Computed values

pristine Co(0001) slab, band of the C-C stretch of CH3 bonded to C (mixed with the rock of CH3 bonded to C; skeletal bend at S bonded to C and three Co; one mode per cell) at the reacting site after the step EtSH → SEt* + H* (EtSH dissociates at a bond to H), in-plane cell area of 0.8 nm²; rev-vdW-DF2 (remark: not checked against measurements; the product may have lower forms); infrared intensity (per cell, field normal to the surface) 0.7 km/mol
bixbyite In2O3 (Ia-3), N on O's site next to N on O's site, charge +2, spin 1, about C2 symmetry, nucleus: In with 6 O at 2.12 to 2.23 Å, 4.83 Å from the atom with the most spin, mean of 2 alike; r2SCAN on HSE06 geometries (remark: the isotropic part lacks core polarization); isotropic ¹¹⁵In hyperfine coupling a 8.34 MHz; axial ¹¹⁵In hyperfine coupling b (A∥ = a + 2b) 0.58 MHz
Si-N hydrolysis in Si(OSiH3)2(NH2)-NHSiH3 (SiON cluster model, aqueous, NH3-assisted), 3 extra explicit H2O, [etchant] = 1 M, associative pathway; ωB97M-V/C-PCM//B3LYP-D4 (remark: this method missed its lab check); Gibbs energy of the reactant complex relative to the separated reactants (25 °C) 32.7 kJ/mol; Gibbs energy of the first transition state relative to the separated reactants (Si-O forms and H transfer, 25 °C) 56.7 kJ/mol; Gibbs energy of the first intermediate relative to the separated reactants (adduct, 25 °C) 47.5 kJ/mol; Gibbs energy of the second transition state relative to the separated reactants (H transfer, 25 °C) 56.8 kJ/mol; Gibbs energy of the second intermediate relative to the separated reactants (adduct, 25 °C) 4.8 kJ/mol; Gibbs energy of the third intermediate relative to the separated reactants (adduct, 25 °C) 33.7 kJ/mol
amorphous In-Zn-O with In:Zn = 1:2, O atom (bonded to 1 In and 3 Zn; 2.98 Å from the defect) at an O vacancy holding one H (charge +1; as H on metal; the missing O was bonded to 1 In and 3 Zn; nearest metals Zn at 1.9 Å, Zn at 1.9 Å, In at 2.4 Å, Zn at 2.8 Å and In at 3.0 Å); LAK on r2SCAN geometries (remark: such values missed their lab check; a learned potential made the glass; includes a lasting rearrangement of the glass); quadrupole coupling C_Q of ¹⁷O -1.91 MHz
amorphous Ga-Zn-O with Ga:Zn = 1:1, Ga atom (bonded to 4 O; 3.18 Å from the defect) at an O vacancy holding one H (charge +1; as H on metal; the missing O was bonded to 1 Ga and 2 Zn; nearest metals Zn at 1.6 Å, Zn at 1.9 Å, Ga at 2.8 Å, Ga at 3.2 Å and Ga at 3.4 Å); HSE06 on r2SCAN geometries (remark: such values missed their lab check; a learned potential made the glass; includes a lasting rearrangement of the glass); quadrupole coupling C_Q of ⁷¹Ga 22.2 MHz
amorphous Ga-Zn-O with Ga:Zn = 2:1, O atom (bonded to 2 Ga and 2 Zn; 3.39 Å from the defect) at an O vacancy (charge +2; the missing O was bonded to 2 Ga and 1 Zn; nearest metals Ga at 1.9 Å, Ga at 2.1 Å, Zn at 2.5 Å, Ga at 3.4 Å and Ga at 3.5 Å); HSE06 on r2SCAN geometries (remark: such values missed their lab check; a learned potential made the glass); quadrupole coupling C_Q of ¹⁷O 1.20 MHz
amorphous In-Zn-O with In:Zn = 1:1, In atom (with a share of the trapped electrons; neighbours O at 2.16, 2.18, 2.23, 2.24 and 2.25 Å; nearest metal Zn at 2.92 Å; 1.94 Å from the defect) at an O vacancy with one H 3.4 Å away (charge -1; as H on metal; the missing O was bonded to 3 In and 1 Zn; the metals nearest to the vacant site are Zn at 1.6 Å, In at 1.9 Å, In at 1.9 Å, In at 2.8 Å and In at 3.4 Å); r²SCAN (remark: such values missed their lab check, which had only other elements; a learned potential made the glass; it may ionize in a larger cell; metals trap two of the electrons, and in HSE06 such forms are almost never as stable as charge +1; the sign means little, as η is near 1); quadrupole coupling C_Q of ¹¹⁵In 59 MHz; field-gradient asymmetry η 0.81
Ti at the Σ5 (310)[001] symmetric tilt grain boundary in bcc W, one solute atom per 0.79 nm²; r²SCAN (remark: not checked against measurements); free-surface segregation energy from a substitutional site in bulk W (negative if bound) (solute at its most stable site on either fracture surface) -0.84 eV
otherwise H-saturated Si(110) surface, band of the Si-H stretch of SiH bonded to three Si (2 modes per cell) beside the reacting site before the step Ge2H6(g) → GeH3* + GeH3* (at two bonded surface atoms (bare Si and bare Ge)), in-plane cell area of 1.3 nm²; r2SCAN+rVV10; harmonic wavenumber (intensity-weighted mean) 2141 cm-1; anharmonic wavenumber (Morse estimate) 2060 cm-1; harmonic wavenumber with D in place of H 1539 cm-1
W2C (P-31m, no. 162), O_i diffusion; PBEsol on rescaled r2SCAN geometries (remark: not checked against measurements); migration barrier for diffusion within the (001) plane (without zero-point energy) 0.81 eV; migration barrier for diffusion within the (001) plane (with zero-point energy from r2SCAN) 0.77 eV
ScAl (Pm-3m), Li migration by the vacancy mechanism, on Al's site, paired with a vacancy of Al, rich limits set by the pure elements or spontaneous vacancies, ignoring other compounds; r²SCAN (remark: this method missed its lab check; the whole cell distorts, so it may depend on the cell's size; an upper bound; diffusion in real samples may be far faster); activation energy of diffusion with equilibrium vacancies (Sc-rich) 3.43 eV; activation energy of diffusion with equilibrium vacancies (Al-rich) 4.42 eV
Pt_1 on monolayer MoSe2; rev-vdW-DF2 (remark: the same calculation in r2SCAN+rVV10 missed its lab check on barriers); hopping diffusion barrier in the easiest direction 0.574 eV
nitrogen on the oxygen site near the interface of a-SiO2 on a-InGaZnO4, 1.3 angstroms inside the SiO2 (amorphous) from interface 1; HSE06 (remark: one site in one model; shallow levels aren't counted); stable charge with the Fermi level at the VBM of amorphous InGaZnO4 1 e; stable charge with the Fermi level at the CBM of amorphous InGaZnO4 -1 e
alpha-Al2O3, substitutional Ir impurity at the Al site (IrAl), charge -1, spin 1/2, about C1 symmetry, nucleus: O with 3 Al at 1.82 to 2.01 Å and 1 Ir at 2.08 Å, 2.08 Å from the atom with the most spin; HSE06; net p spin on the atom (in its PAW sphere) 0.004 electrons
Zr(cyclo[CCHCHCHCH])CpCl2 adsorbed on Si-terminated ZrSi2(021) (axes c < a < b); r2SCAN+rVV10//rev-vdW-DF2 (remark: the same calculation in rev-vdW-DF2 missed its lab check); formation energy (against Zr(s), CH4(g), HCl(g) and H2(g)) 6.09 eV
homogeneous gas-phase ligand exchange Hf(N(CH3)2)4 + SiCl4 → Hf(N(CH3)2)3Cl + SiCl3N(CH3)2; ωB97M-V//ωB97X-D3(BJ); Eckart tunneling factor at the highest transition state (100 °C) 1; Eckart tunneling factor at the highest transition state (200 °C) 1; Eckart tunneling factor at the highest transition state (300 °C) 1; Eckart tunneling factor at the highest transition state (400 °C) 1
gas-phase addition pathway from MoOCl3 + N2H4 to Mo(NH2NH)(OH)Cl3; transition-state theory with Eckart tunneling on PBE0-D3(BJ)//ωB97X-D3(BJ) (remark: not checked against measurements; may be far slower at low pressure; the pair may be trapped as a complex); log10 of the rate constant in cm³ molecule⁻¹ s⁻¹ (100 °C, high-pressure limit) -19.5; log10 of the rate constant in cm³ molecule⁻¹ s⁻¹ (200 °C, high-pressure limit) -18.8; log10 of the rate constant in cm³ molecule⁻¹ s⁻¹ (300 °C, high-pressure limit) -18.2; log10 of the rate constant in cm³ molecule⁻¹ s⁻¹ (400 °C, high-pressure limit) -17.8
reaction Ni(CH2CHCH2)(Cp)* → Ni(CH2CHCH)(Cp)* + H* on Ni/Si-terminated NiSi(111) precovered with 1.9 (Cp) per nm², in-plane cell area 1.54 nm²; rev-vdW-DF2 (remark: this method missed its lab check on clean surfaces' barriers); activation barrier from the adsorbed reactant 0.84 eV; energy of the transition state relative to the gas-phase reactant -1.13 eV
clean anatase (101) face of TiO2, reaction SiH(NMe2)3 → SiH(NMe2)2* + NMe2* (dissociative adsorption), in-plane supercell area of 1.16 nm²; r2SCAN+rVV10 (remark: charges from the smooth valence density); total Bader charge of the atoms that came from the gas (at the transition state) 0.34 e; total Bader charge of the atoms that came from the gas (with the products adsorbed) 0.54 e
α-GaN, B–Li complex (BGa–LiGa), charge -2, C1 symmetry, local vibrational mode: the 3rd highest of 8 found about its light atoms, in a phonon gap; r²SCAN (remark: its lab check passed, but had no case like this; further local modes may be missing); harmonic wavenumber 506 cm-1; harmonic wavenumber (¹⁰B in place of ¹¹B at the defect's B) 512 cm-1
thermal ALD of CuAl on Al/Cu-terminated η2-CuAl(001) (axes b < c < a) from Cu(acac)2, then Al(CH3)2Cl, then H2, doses: 10 Pa for 2 s then 100 Pa for 10 s then 100 Pa for 10 s, with 5 s purges, acac: acetylacetonate; a mean-field microkinetic model on r2SCAN+rVV10//rev-vdW-DF2 (worse than guessing on published processes) (remark: this model missed its lab check; growth from the precursor alone may be false; the precursor already loosens a ligand as it lands; the model has no sink for the precursor's carbon, so any that stays limits growth; saturation is unsure, as dense layers rebuild the surface; no growth of CuAl, with solid Al2O3 favoured; that may be false, as this functional puts deposition too far uphill); net Al growth per cycle (100 °C) 0.00 atoms/nm²; net Cu growth per cycle (100 °C) 0.0065 atoms/nm²
pseudomorphic Al0.25Ga0.75N on GaN(0001), Ga atom (bonded to 3 N at 1.88 Å and 1 H at 1.93 Å; bonded to the added H; 1.7 Å into the GaN from the interface at the Ga face (0001) of GaN) at interstitial H (charge +1; 0.2 Å into the Al0.25Ga0.75N from the interface at the Ga face (0001) of GaN) in a stack; r2SCAN ΔSCF on HSE06 geometries (remark: atoms' shifts narrowly missed their lab check; one small model of the interface; the alloy is an ordered stand-in); core-level Ga 2p binding-energy shift (relative to the mean line inside the GaN without the defect) 1.15 eV
gas-phase dissociative electron attachment e⁻ + BH(iPr)2 → B(iPr)2 + H⁻; B2GP-PLYP-D3(BJ)//ωB97X-D3(BJ) (remark: not checked against measurements); thermochemical threshold energy at 0 K 3.84 eV
single As vacancy near where HfO2 meets the Ga-terminated (001) face of GaAs, 7.6 Å into the GaAs from interface 1, the upper cation-terminated (001) face of GaAs against HfO2, at a site bonded to 4 Ga, Fermi level at the VBM of GaAs, against grey As; HISS (remark: one site in one model; not checked against measurements); formation energy (charge +3) 3.17 eV; formation energy (charge +2) 3.35 eV; formation energy (charge +1) 3.19 eV; formation energy (charge 0) 4.12 eV; formation energy (charge -1) 4.99 eV
zinc-blende AlP (F-43m, no. 216), Mg interstitial (Mg_i), q = +2; r²SCAN; on-site force constant of Mg (in any direction) 10.0 eV/Å²
Ru(0001)/double-layer graphene coincidence interface containing S, 1 solute per 0.82 nm², 13:16 surface-cell coincidence, twist 13.9°, graphene strain -1% and -1%; rev-vdW-DF2 (remark: not checked against measurements; an idealized interface, with no sites tried inside the graphene); segregation energy from a substitutional site in bulk Ru (negative if bound) (most stable site) -2.45 eV
amorphous Y2Si2O7, reaction Y-O + NH3 → Y-NH2 + H-O of one molecule with one Y-O bond, at one 2.37 Å bond picked as typical, with the attacked Y bonded to 7 O, and the leaving O to 1 Si and 2 Y at angles of 87° and 129° to the bond; r2SCAN+rVV10 (remark: not checked against measurements; a learned potential made the glass; other bonds change too; the search is unsure in glasses with a metal); energy of the molecule beside the bond before it reacts (relative to the free gas and the empty glass) 1.75 eV
gas-phase dissociation Cu(OH)(iPr-amd)⁺ → Cu(iPr-amd) + OH⁺, iPr-amd: N,N'-diisopropylacetamidinato; ωB97M-V//ωB97X-D3(BJ) (remark: not checked against measurements; the double hybrid and the other functionals disagree); dissociation energy at 0 K 8.85 eV
gaseous VCp(OH)⁻, quintet, anion of: (cyclopentadienyl)(hydroxo)vanadium; ωB97X-D3(BJ) (remark: the ion is at best metastable); shortest V-C distance (center to ligand) 2.341 Å; longest V-C distance (center to ligand) 2.354 Å; V-O distance 1.916 Å; Cp-V-O angle 136 degrees
monoclinic HfO2 (P21/c), interstitial W, net spin 0 μB at charge +6 and 1 μB at charge +5; r²SCAN (remark: an unsure charge correction; such values missed their lab check); relaxation energy (charge +6, from the geometry of charge +5) 0.83 eV; Huang Rhys factor (charge +6, from the geometry of charge +5) 20; effective phonon energy (charge +6, along the +6/+5 configuration coordinate) 32 meV; relaxation energy (charge +5, from the geometry of charge +6) 0.89 eV; Huang Rhys factor (charge +5, from the geometry of charge +6) 22; effective phonon energy (charge +5, along the +6/+5 configuration coordinate) 33 meV
reaction Mo(N(CH3)2)3(NH)* → Mo(N(CH3)2)2(NH)* + N(CH3)2* on Mo/N-terminated β-Mo2N(001); RPBE//rev-vdW-DF2; activation barrier from the adsorbed reactant 0.71 eV
reaction Al(dmap)Cl* → Al(dmap)* + Cl* on Al/Cu-terminated θ-CuAl2(101), dmap: 1-dimethylamino-2-propoxide; rev-vdW-DF2 (remark: this method missed its lab check); activation barrier from the adsorbed reactant 0.54 eV